First-principles data

1. GaS (R-3m, no. 166), under uniaxial strain of -0.5% in the [0001] direction: rev-vdW-DF2 energy relative to the unstrained cell 0.141 meV/atom, uniaxial stress, positive in tension -0.199 GPa
2. MoPt2-type VPt2, +1% equibiaxial strain in (001): MEAM (force field) energy relative to the unstrained cell 3.608 meV/atom, mean in-plane stress, positive in tension 4.039 GPa
3. β-Ga2O3, -1.5% equibiaxial strain in (001): GFN1-xTB (tight binding) energy relative to the unstrained cell 3.982 meV/atom, mean in-plane stress, positive in tension -3.897 GPa
4. ordered Mg0.5Zn0.25Cd0.25Te (Pm, no. 6), -2.4% equibiaxial strain in (001): OFR2 energy relative to the unstrained cell 8.195 meV/atom, mean in-plane stress, positive in tension -1.578 GPa
5. P (P2/m, no. 10), +1% [010] uniaxial strain, lateral dimensions fixed: rVV10 energy relative to the unstrained cell 1.111 meV/atom, uniaxial stress, positive in tension 1.722 GPa
6. BeNaAgSiSe4 (I-4), -0.8% uniaxial strain along [110]: MACE-MPA-0+D3(BJ) (machine-learned potential) energy relative to the unstrained cell -0.252 meV/atom, uniaxial stress, positive in tension 0.298 GPa
7. SrAlGaB2O7 (R3), +3% biaxial strain in the (0001) plane, other dimensions held: MACE-MPA-0 (machine-learned potential) energy relative to the unstrained cell 17.20 meV/atom, mean in-plane stress, positive in tension 5.916 GPa
8. GaBNP (Pmc21, no. 26), under uniaxial strain of -2.4% in the [100] direction: DFT (PBEsol) energy relative to the unstrained cell 6.463 meV/atom, uniaxial stress, positive in tension -7.216 GPa
9. MoSeTe (R3m, no. 160), +3% equibiaxial strain in (0001): r2SCAN+rVV10 energy relative to the unstrained cell 21.83 meV/atom, mean in-plane stress, positive in tension 4.971 GPa
10. ordered Hg0.2Zn0.8S (I-4, no. 82), +1.6% equibiaxial strain in (001): SevenNet-0 (machine-learned potential) energy relative to the unstrained cell 2.393 meV/atom, mean in-plane stress, positive in tension 1.103 GPa
11. MgZnTe2 (Pmc21), -2.4% biaxial strain in the (100) plane: DFT (PBEsol) energy relative to the unstrained cell 7.698 meV/atom, mean in-plane stress, positive in tension -1.629 GPa
12. ordered K0.5Na0.5BaBr3 (R3, no. 146), +1.5% equibiaxial strain in (0001): DFT (r2SCAN) energy relative to the unstrained cell 1.191 meV/atom, mean in-plane stress, positive in tension 0.326 GPa
13. β-PtO2, under uniaxial strain of -4.5% in the [001] direction: WC energy relative to the unstrained cell 23.76 meV/atom, uniaxial stress, positive in tension -15.32 GPa
14. ordered PbSe0.5Te0.5 (P4/nmm, no. 129), +2.4% equibiaxial strain in (001): DFT (LDA) (remark: doubtful) energy relative to the unstrained cell 15.03 meV/atom
15. ZrSSe (P21/m, no. 11), +1.5% equibiaxial strain in (100): r2SCAN+D3(BJ) energy relative to the unstrained cell 4.968 meV/atom, mean in-plane stress, positive in tension 2.133 GPa
16. InGaSSe (P63mc), +1.5% shear strain between [1-100] and [0001]: r2SCAN+D3(BJ) energy relative to the unstrained cell 0.155 meV/atom, shear stress 0.128 GPa
17. dolomite-type BaB2SnO6, -1% equibiaxial strain in (0001): DFT (r2SCAN) energy relative to the unstrained cell 1.550 meV/atom, mean in-plane stress, positive in tension -1.895 GPa
18. AlP (P42/mnm), +1% biaxial strain in the (100) plane: DFT (PBEsol) energy relative to the unstrained cell 1.461 meV/atom, mean in-plane stress, positive in tension 1.139 GPa
19. ordered Ge0.125Si0.875 (P-4m2, no. 115), -4.5% [001] uniaxial strain, lateral dimensions fixed: DFT (r2SCAN) energy relative to the unstrained cell 21.82 meV/atom, uniaxial stress, positive in tension -7.654 GPa
20. ordered Cd0.25Zn0.75S0.75Te0.25 (P3m1, no. 156), under uniaxial strain of +0.75% in the [1-100] direction: DFT (r2SCAN) energy relative to the unstrained cell 0.291 meV/atom, uniaxial stress, positive in tension 0.535 GPa
21. orthorhombic tridymite (SiO2) (C2221), +1% biaxial strain in the (001) plane, other dimensions held: PET-OMat-S (machine-learned potential) energy relative to the unstrained cell 0.722 meV/atom, mean in-plane stress, positive in tension 0.711 GPa
22. wurtzite CdSe (P63mc), +2% biaxial strain in the (10-10) plane, other dimensions held: DFT (r2SCAN) energy relative to the unstrained cell 7.071 meV/atom, mean in-plane stress, positive in tension 2.126 GPa
23. Pb3Sn3S4Se2 (P3m1, no. 156), under uniaxial strain of -1% in the [0001] direction: PET-OMat-S (machine-learned potential) energy relative to the unstrained cell 0.257 meV/atom, uniaxial stress, positive in tension -0.282 GPa
24. InGa5BAs7 (R3m, no. 160), under uniaxial strain of +1.5% in the [0001] direction: DFT (PBEsol) energy relative to the unstrained cell 2.143 meV/atom, uniaxial stress, positive in tension 2.066 GPa
25. BaS3 (P-421m, no. 113), +1.5% equibiaxial strain in (001): vdW-DF-C09 energy relative to the unstrained cell 2.990 meV/atom, mean in-plane stress, positive in tension 1.314 GPa
26. cubic CsCaBr3, under uniaxial strain of +0.5% in the [001] direction: CHGNet 0.3.0 (machine-learned potential) energy relative to the unstrained cell 0.093 meV/atom, uniaxial stress, positive in tension 0.150 GPa
27. Ba2TlTaO6 (Fm-3m, no. 225), +1.6% [001] uniaxial strain, lateral dimensions fixed: DFT (r2SCAN) energy relative to the unstrained cell 2.651 meV/atom, uniaxial stress, positive in tension 3.430 GPa
28. MgPb5SSe5 (P2/m, no. 10), +3% equibiaxial strain in (001): DFT (LDA) energy relative to the unstrained cell 11.56 meV/atom, mean in-plane stress, positive in tension 2.340 GPa
29. Cs2PtF4Cl2 (I4/mmm, no. 139), under uniaxial strain of -1% in the [001] direction: DFT (PBEsol) energy relative to the unstrained cell 0.095 meV/atom, uniaxial stress, positive in tension -0.130 GPa
30. enargite (Cu3AsS4), +0.5% equibiaxial strain in (100): DFT (r2SCAN) energy relative to the unstrained cell 0.432 meV/atom, mean in-plane stress, positive in tension 0.765 GPa
31. chalcopyrite ZnSiP2, (001) biaxial strain, ε∥ = +1.5%, ε⊥ = 0: DFT (PBEsol) energy relative to the unstrained cell 4.714 meV/atom, mean in-plane stress, positive in tension 2.926 GPa
32. rutile-type ZrO2, +1% equibiaxial strain in (001): DFT (r2SCAN) energy relative to the unstrained cell 2.528 meV/atom, mean in-plane stress, positive in tension 3.402 GPa